* excess V atom in non-crystalline Si3N4, q = 0, average of the lowest-energy sites of the cells: DD-PBE0 on r2SCAN geometries (remark: not checked against measurements; a learned potential made the glass; the guest binds to a flaw of the glass in some cells) solution energy (against a free V atom) -3.91 eV
* amorphous In-Ga-Zn oxide (In:Ga:Zn = 1:2:1), O vacancy (charge +1; the missing O was bonded to 2 Ga and 1 Zn; nearest metals Zn at 1.8 Å, Ga at 1.8 Å, Ga at 2.9 Å, Ga at 3.2 Å and Ga at 3.2 Å): HSE (remark: not checked against measurements; a learned potential made the glass) energy relative to the mean of the two neighbouring charge states (positive if this form is never stable) 1.55 eV
* reaction Ir(CH2CHCHCH2)(Cp)* → Ir(Cp)* + CH2CHCHCH2* on Ir(211) precovered with 1.6 (Cp) per nm², lateral cell area: 1.82 nm²: r2SCAN+rVV10//rev-vdW-DF2 (remark: the same calculation in rev-vdW-DF2 missed its lab check on clean surfaces' barriers; the barrier may be too high, as the path starts above the reactants' lowest state) activation barrier from the adsorbed reactant 0.75 eV, energy of the transition state relative to the gas-phase reactant -3.55 eV, energy of the transition state less that on the clean surface, both relative to the gas 1.39 eV
* WCl5 on Si-terminated tetragonal WSi2(112) with 18.5 preadsorbed W atoms per nm², lateral cell area: 1.24 nm²: rev-vdW-DF2 (remark: an adsorbed state may be short-lived; it may split as it lands; the layer is metastable) shortest bond from adsorbate W to surface W 2.71 Å, shortest bond from adsorbate Cl to surface W 2.44 Å, longest W-Cl bond length within the adsorbate 2.67 Å
* wurtzite AlN, Sc_Al-Ti_Al associate, charge -1, spin 1, about Cs symmetry, nucleus: Ti with 4 N at 2.03 to 2.22 Å, part of the defect and with the most spin: r2SCAN on HSE06 geometries (remark: transition-metal guests' couplings missed their lab check; much of the isotropic part may be the PAW potential's error; the orbital term is left out, and may be large; in a test radical the isotropic part was over 25% off the all-electron value) isotropic ⁴⁷Ti hyperfine coupling a 7.21 MHz
* a-GaZnO (Ga:Zn = 2:1), Ga atom (neighbours O at 1.82, 1.86 and 1.87 Å; nearest metal Ga at 2.80 Å; 1.78 Å from the defect) at an O vacancy with one H 3.6 Å away (charge 0; as H on metal; the missing O was bonded to 2 Ga and 1 Zn; the metals nearest to the vacant site are Ga at 1.6 Å, Ga at 1.8 Å, Zn at 2.1 Å, Ga at 3.2 Å and Ga at 3.3 Å): HSE06 on r2SCAN geometries (remark: a learned potential made the glass; this form is never the stable one in HSE06) net s spin on the atom (in its PAW sphere) 0.044 electrons, net p spin on the atom (in its PAW sphere) 0.074 electrons, net d spin on the atom (in its PAW sphere) 0.018 electrons
* ZrSiO4 (space group #141), La_Zr-La_Zr associate, charge -1, spin 1/2, about Cs symmetry, nucleus: O with 1 Si at 1.60 Å, 1 Zr at 2.14 Å and 1 La at 2.53 Å, 2.44 Å from the atom with the most spin: r2SCAN on HSE06 geometries (remark: in a test radical the isotropic part was over 25% off the all-electron value) isotropic ¹⁷O hyperfine coupling a -17.9 MHz, axial ¹⁷O hyperfine coupling b (A∥ = a + 2b) -26.4 MHz
* amorphous InGaZnO4 cooled from the melt at 270 K/ps, O atom (bonded to 1 In and 3 Zn; 2.69 Å from the defect) at an O vacancy with one H 2.3 Å away (charge -1; as H on metal; the missing O was bonded to 2 In and 2 Zn; the metals nearest to the vacant site are Zn at 1.6 Å, In at 1.8 Å, Zn at 1.9 Å, In at 2.3 Å and Ga at 3.4 Å): r²SCAN (remark: such values missed their lab check; a learned potential made the glass; it may ionize in a larger cell; metals trap two of the electrons, and in HSE06 such forms are almost never as stable as charge +1) quadrupole coupling C_Q of ¹⁷O 2.08 MHz, field-gradient asymmetry η 0.21
* hydroxylated (010) surface of β-Ga2O3 with terminal and bridging OH densities of 5.8 and 5.8 nm⁻², respectively, reaction O-H* + GaBr3 → O-GaBr2* + HBr (first ligand exchange), lateral cell area of 1.37 nm²: rev-vdW-DF2//r2SCAN+rVV10 (remark: r2SCAN+rVV10 missed its lab check on barriers; a lower path may exist; the saddle may be that of another motion) activation barrier (largest rise from a minimum to a saddle) 0.85 eV, transition-state energy (relative to the separated reactants) -0.70 eV, reverse barrier (from an intermediate) 0.76 eV
* fluorine substituting for oxygen in amorphous gallium zinc oxide with Ga:Zn = 1:5, O site with d(O–Ga) = 1.82 Å and d(O–Zn) = 1.96, 2.02, 2.38 Å in the defect-free cell: HSE (remark: a learned potential made the glass; not checked against measurements; one site in one model) Fermi level, counted upwards from the conduction band minimum, at which the ion takes two electrons and parts into a neutral O vacancy and a distant ion (charge +1) 0.16 eV
* the reaction Cu(cyclo[CCH2CH2CHCHCH2CH2CH])* → Cu* + cyclo[CCH2CH2CHCHCH2CH2CH]* on Al/Cu-terminated θ-CuAl2(101): optB88-vdW//rev-vdW-DF2 (remark: the same calculation in rev-vdW-DF2 missed its lab check; the saddle has no imaginary mode on a rigid slab; the saddle is mainly another motion than the bond's breaking) activation barrier from the adsorbed reactant 0.20 eV
* (100) surface of Si0.5Ge0.5 with each dimer capped by OH at silicon and H at germanium, the groups alternating sides along the row, F atom (bonded to Si of the surface; F-surface Si 1.61 Å; one of 2 alike) of reacted ClF3 (split into Cl (on Si) and 3 × F (on Si)), at a coverage of 0.82/nm²: r2SCAN ΔSCF on r2SCAN+rVV10 geometries (remark: one random arrangement of the alloy; other products may be lower) core-level F 1s binding energy (from the vacuum level of the adsorbate-free surface, calibrated to one measured line) 689.47 eV
* a-InGaZnO (In:Ga:Zn = 3:1:1), O atom (bonded to 1 In, 2 Ga and 1 Zn; 3.86 Å from the defect) at interstitial H (charge -1; as H on metal; nearest metals In at 1.8 Å, In at 2.3 Å, In at 2.7 Å, In at 3.0 Å and Ga at 3.2 Å): LAK on r2SCAN geometries (remark: such values missed their lab check; a learned potential made the glass; usually not the lowest form at this charge; the sign means little, as η is near 1) quadrupole coupling C_Q of ¹⁷O -3.12 MHz
* o-HfO2 (space group #29), Mg_Hf-N_O associate, charge +3, at a 3-fold site of O, C1 symmetry, local vibrational mode: the 3rd highest of 3: HSE06 at r2SCAN's lattice (remark: its lab check passed, but had no case like this) harmonic wavenumber 888 cm-1
* hexagonal La2O3, Be_La-V_La associate, at the energy minimum of the migration path: r²SCAN (remark: the pair may not be bound; a rival form or path lies close; not checked against measurements) lowest principal value of the elastic dipole (positive if it expands the crystal) (charge -4, Fermi level at the valence band top) -4.6 eV, middle principal value of the elastic dipole (positive if it expands the crystal) (charge -4, Fermi level at the valence band top) 1.0 eV, highest principal value of the elastic dipole (positive if it expands the crystal) (charge -4, Fermi level at the valence band top) 8.2 eV
* monoclinic ZrO2 (space group #14), point defect Pt_Zr, spin magnetic moments of 0 and 1 μB in charge states -2 and -3, respectively: DD-r2SCAN (remark: one charge is never the lowest (negative U); the host also self-traps holes; such values missed their lab check) emission width at 0 K (hole capture at charge -3) 0.66 eV